CsPbBr2I (space group Amm2) / DFT-r2SCAN / ΔEf: -1.50 eV per atom
Al1 Co2 Ga1 (space group P4/mmm, No. 123) / DFT-PBE / ΔEf: -0.43 eV per atom
InGaSTe (space group Fmmm) / DFT-PBEsol / ΔEf: -0.25 eV per atom
PbVGe2O7 (space group Ama2) / PBE+U / ΔEf: -2.07 eV per atom
Ru1 Si1 V1 (space group P-62m, No. 189) / vdW-DF-C09 (remark: doubtful: it includes the strain energy of another functional's geometry) / ΔEf: -0.45 eV per atom
Hg6 S2 Se1 Te3 (space group P31m, No. 157) / SevenNet-0 (machine-learned potential) / ΔEf: -0.15 eV per atom
Cr3 Se4, two-dimensional (2D) nanosheet / PET-OMat-S (machine-learned potential) / ΔEf: -0.41 eV per atom
Ir1 Pt3 Si4 (space group Pm, No. 6) / DFT-PBE / ΔEf: -0.67 eV per atom
Ba2 La1 O6 Sb1 (space group C2/m, No. 12) / DFT-PBEsol (remark: doubtful: it includes the strain energy of another functional's geometry) / ΔEf: -2.74 eV per atom
Ga3 In3 K2 (space group R3m, No. 160) / DFT-r2SCAN (remark: doubtful: it includes the strain energy of another functional's geometry) / ΔEf: 0.08 eV per atom
Al1 N2 Sc1 (space group P3m1, No. 156) / MACE-MPA-0 (machine-learned potential) / ΔEf: -1.51 eV per atom
rock-salt CsCl (space group Fm-3m) / DFT-PBE / ΔEf: -2.02 eV per atom [observed: CsCl (CsCl type, Pm-3m): formation enthalpy -433 kJ/mol (298 K)]